DFT results

Within r2SCAN, SnZrPb2O6 [Pmm2] is found to have a formation energy of -2.1 eV per atom.

Co3Pd [Fm-3m] was studied in PBE (remark: doubtful: it includes the strain energy of another functional's geometry), where its formation energy equals 0.2 eV per atom.

Within PBEsol, GaAl6As5Sb2 [R3m] is found to have a formation energy of -0.3 eV per atom.

In4N3Sb [P3m1] was studied in PET-OMat-S (machine-learned potential), where its formation energy equals 0.1 eV per atom.